compound; case; theory; remark; result
elementary step Ti(CH3CH(CH3)O)4* → Ti(CH3CH(CH3)O)3* + CH3CH(CH3)O* on an H-precovered (13.2 nm⁻²) Si-terminated C54-TiSi2(111) slab; slab area 1.82 × 10⁻¹⁴ cm² per cell; RPBE//rev-vdW-DF2; "the layer has a lower arrangement that the search missed; the saddle has no imaginary mode on a rigid slab; the surface itself rearranges; the search may have missed a lower arrangement of the layer; may include a further rebuilding of the surface; any barrier to entering the layer is left out"; ETS relative to the gas-phase reactant 1.91 eV
reaction MoCp2Cl2* → MoCp2Cl* + Cl* on Mo(110) precovered with 3.4 C2H5 per nm²; slab area 1.75 × 10⁻¹⁴ cm² per cell; r²SCAN+rVV10//rev-vdW-DF2; "the same calculation in rev-vdW-DF2 missed its lab check on clean surfaces' barriers; any barrier to entering the layer is left out"; ETS relative to the gas-phase reactant -2.44 eV
reaction Ru(EtCp)2* → Ru(cyclo[C(CH2CH3)CCHCHCH])(EtCp)* + H* on Ru(10-15) precovered with 11.8 H per nm²; slab area 1.69 × 10⁻¹⁴ cm² per cell; rev-vdW-DF2; this method missed its lab check on clean surfaces' barriers; "ETS relative to the gas-phase reactant -0.84 eV; transition-state energy relative to that on the clean surface, both referenced to the gas phase 1.67 eV"
reaction Ir(EtCp)(CO)2* → Ir(cyclo[C(CHCH3)CHCHCHCH])(CO)2* + H* on Ir(111) precovered with 5.6 CO per nm²; slab area 1.61 × 10⁻¹⁴ cm² per cell; rev-vdW-DF2; "this method missed its lab check on clean surfaces' barriers; any barrier to entering the layer is left out"; ETS relative to the gas-phase reactant -1.92 eV
the reaction Rh(C2H4)2(acac)* → Rh(CH3C(O)CHC(CH2)O)(C2H4)2* + H* on Rh(111) precovered with 10.2 H per nm²; 1.57 nm² cell, acac: acetylacetonate; rev-vdW-DF2; "this method missed its lab check on clean surfaces' barriers; any barrier to entering the layer is left out"; ETS relative to the gas-phase reactant -1.61 eV
dissociation of adsorbed WOF4 into adsorbed WF4 and O on W-covered, Si-terminated tetragonal WSi2(112) (18.5 W nm⁻²); slab area 1.24 × 10⁻¹⁴ cm² per cell; RPBE//rev-vdW-DF2; "the barrier may be too high, as the path starts above the reactants' lowest state; the surface itself rearranges; the layer is metastable; further bonds break past the saddle"; ETS relative to the gas-phase reactant -3.11 eV
bond scission in Co(CH2CHCH2)(CO)3* to give Co(CH2CHCH2)(CO)2* and CO* on Si-terminated CoSi2(111) with a pre-existing H adlayer of 8.1 atoms per nm²; slab area 1.49 × 10⁻¹⁴ cm² per cell; RPBE//rev-vdW-DF2; "the layer has a lower arrangement that the search missed; any barrier to entering the layer is left out"; ETS relative to the gas-phase reactant 0.59 eV
reaction Ni(CH2CHCH2)(Cp)* → Ni(CH2CHCH)(Cp)* + H* on Ni-terminated δ-Ni2Si(100) (axes b < a < c) precovered with 4.8 I per nm²; slab area 1.05 × 10⁻¹⁴ cm² per cell; RPBE//rev-vdW-DF2; "the barrier may be too high, as the path starts above the reactants' lowest state; the layer rearranges into a higher form than its reference, and a lower one may exist"; ETS relative to the gas-phase reactant 2.61 eV